With PBEsol, we obtain for SrZrO3 perovskite with 2 N on O sites and 1 oxygen vacancy per 8 f.u. (lowest arrangement found, stress-free, space group P1, pseudocubic axes a ≤ b ≤ c) (remark: not checked against measurements; includes local shifts around the defects) a mean polar displacement of Zr along a of 0.008 Å, a mean polar displacement of Zr along b of 0.005 Å and a mean polar displacement of Zr along c of 0.018 Å. With r2SCAN, we obtain for InSb (F-43m) with Cd on 1.56% of the In sites (2.3×10²⁰ cm⁻³) (periodic array of neutral dopants, at the undoped r2SCAN+rVV10 lattice, no spin-orbit coupling) (remark: not checked against measurements) a shift of the valence band edge on doping (aligned at the host's cores) of 0.036 eV, a spectral weight kept by the valence band edge of 98 %, a share of the valence band edge on Cd of 0.8 %, a shift of the conduction band edge on doping (aligned at the host's cores) of 0.032 eV, a spectral weight kept by the conduction band edge of 99 % and a share of the conduction band edge on Cd of 0.4 %. Calculations on the reaction Ge2H5* + H* → GeH2* + GeH4(g) (elimination from an adsorbed fragment; the group's GeH3 leaves with the other site's H, and its Ge atom bonds to that site) at two bonded surface atoms (Si-Ge2H5 and Si-H) on silicon (110) passivated with hydrogen except at the sites involved (1.25 nm² cell) with r²SCAN+rVV10 (remark: the saddle covers only part of the step; so low a frequency is only rough) yield a lower bound on the transition state's imaginary frequency of 92 cm-1. With r²SCAN+rVV10 with HSE06 band edges, we obtain for substitutional Bi on the Sb site (Bi(Sb)) in orthorhombic Sb2Se3 (No. 62) (on the 4c site with 6 Se neighbours at a mean 2.95 Å) (remark: a charge may not be stable; a further charge may be stable) a highest stable charge of 2 e and a lowest stable charge of 0.00 e. With DD-r²SCAN, we obtain for an interstitial W atom (W(i)) in baddeleyite-type HfO2 (net spin 0 μB at charge 0 and 1 μB at charge -1) (remark: the spin is unsure; a lower electronic state was found; the host also self-traps holes; such values missed their lab check) a vertical emission energy if radiative (hole capture at charge -1) of 4.47 eV. Calculations on gaseous SbMe2(OiPr) (name: isopropoxodimethylantimony) with B2GP-PLYP-D3(BJ)//ωB97X-D3(BJ) (remark: not checked against measurements) yield a vertical ionization energy of 8.47 eV and an adiabatic ionization energy of 7.94 eV. Calculations on the intermediate in the aqueous oxidation of the Si-H bond of Si(OSiH3)(SiH3)2-H (a cluster model of silicon's native oxide) by ClO⁻ (3 further explicit waters, etchant at 1 mol/L, multistep oxidation; at this point: adduct) with ωB97M-V/SMD//B3LYP-D4 yield a Si-H Wiberg bond order (bond to the leaving group) of 0.89, an intrinsic atomic orbital charge on the central Si of 0.69 e and an intrinsic atomic orbital charge on the leaving H of -0.17 e. Calculations on SiHI2 on Si-terminated TaSi2(10-12) with 7.9 preadsorbed CH3 per nm² (1.53 nm² cell) with rev-vdW-DF2 (remark: this method missed its lab check on clean surfaces; the surface itself rearranges; an adsorbed state may be short-lived; the layer has a lower arrangement that the search missed) yield a change in adsorption energy from the clean surface (positive if weaker) of 0.52 eV. Calculations on a shorted capacitor of polar (Pca21) ZrO2 (001) between Mo(110) electrodes (8 cation planes thick, bcc Mo strained to fit the film, abrupt single-domain model, polarization counted from cubic fluorite, with 1/2 O removed and 1/2 N added for each outermost cation at its top interface, polarized away from the top interface, at the interface that the polarization points away from) with r²SCAN+rVV10 (remark: not checked against measurements) yield an areal density of contacts from the film's Zr to the electrode's Mo of 26.3 per nm², a shortest length of contacts from the film's Zr to the electrode's Mo of 2.86 Å and a mean length of contacts from the film's Zr to the electrode's Mo of 3.46 Å. Calculations on substitutional Au on the Si site (Au(Si)) in 3C-SiC (3C polytype, charge 0, spin 3/2, about Td symmetry, nucleus: Si with 4 C at 1.88 to 1.89 Å, 6.18 Å from the atom with the most spin, mean of 12 alike) with r²SCAN on HSE06 geometries yield a net spin on the atom (in its Voronoi cell) of 0.004 electrons. With rev-vdW-DF2, we obtain for the reaction Hf(N(CH3)2)3N* + H* → Hf(N(CH3)2)2N* + HN(CH3)2* on Hf/N-terminated HfN(100) (remark: this method puts whole depositions too far uphill) a reaction energy (each species adsorbed separately) of 0.64 eV. Calculations on a shorted MIM capacitor with a wurtzite Al0.67Sc0.33N(0001) dielectric and Pt(111) electrodes (8 cation planes thick, ordered alloy with zigzag chains of the rarer cation, fcc Pt strained to fit the film, abrupt single-domain model, with 1 N removed and 1 O added for each outermost cation at its top interface, at the top electrode) with r²SCAN+rVV10 (remark: this method missed its lab check; a band edge is near the Fermi level in r2SCAN+rVV10, so carriers may spill into the film; includes any change in the interface's bonding) yield a change in the electron barrier on polarization switching (pointing away from the electrode minus toward it) of 1.92 eV and an effective screening length of 0.085 Å. Calculations on an N vacancy (charge +1; 1.2 Å into the amorphous Si3N4 from the interface at the metal face (0001) of Al0.25Ga0.75N; nearest its centre are Ga at 1.8 Å, Si at 1.8 Å and Si at 1.8 Å) in a stack of Si3N4/Al0.25Ga0.75N (polar faces) with PBEsol on HSE06 geometries (remark: atoms' shifts narrowly missed their lab check; one small model of the interface) yield an initial-state N 1s binding-energy shift caused by the defect (one atom 2.9 Å from the defect's centre) of 0.53 eV, an initial-state N 1s binding-energy shift caused by the defect (mean over 2 atoms 3.0 Å from the defect's centre, the lower in value of 2 sorts there) of 0.49 eV, an initial-state N 1s binding-energy shift caused by the defect (one atom 3.0 Å from the defect's centre, the higher in value of 2 sorts there) of 0.75 eV, an initial-state N 1s binding-energy shift caused by the defect (one atom 3.1 Å from the defect's centre) of 0.50 eV, an initial-state Si 2p binding-energy shift caused by the defect (one atom 3.3 Å from the defect's centre) of 0.50 eV and an initial-state Si 2p binding-energy shift caused by the defect (one atom 3.4 Å from the defect's centre) of 0.52 eV. Calculations on an ordered monolayer of the phosphonic acid C7H9O3P (R-PO(OH)2 → RPO3H* + H*, R = benzyl, H* on a surface anion) on clean GaN(10-10) surface (3.04 molecules per nm², 1 per cell) with r²SCAN+rVV10 on rev-vdW-DF2 geometries (remark: this kind of calculation missed its lab check; such changes were mostly too negative; protons moved, so the layer isn't quite the equation's product) yield a change in work function on coating (the step in the vacuum level, with no band bending) of 0.80 eV. Calculations on the [Pb(C3H4N2)2(H2O)2]²⁺ complex in water (distorted seesaw, singlet, ligand bound by 2 ring N, protonated at ring N ×2; ligand, in any protonation state: imidazole) with B3LYP-D4/C-PCM with no outer waters yield a O-H bond length of the most positive H of 0.971 Å, a zero-point energy of 508.6 kJ/mol and a coordination number of Pb of 4. With DD-PBE0 on HSE06 geometries, we obtain for Si on Zr's site next to Ti on Zr's site in monoclinic ZrO2 (P21/c) (charge -1, spin 1/2, about C1 symmetry, nucleus: Ti with 7 O at 2.01 to 2.37 Å and 1 Si at 2.84 Å, part of the defect and with the most spin) (remark: transition-metal guests' couplings missed their lab check; the orbital term is left out, and may be large) an axial ⁴⁷Ti hyperfine coupling b (A∥ = a + 2b) of 16.5 MHz.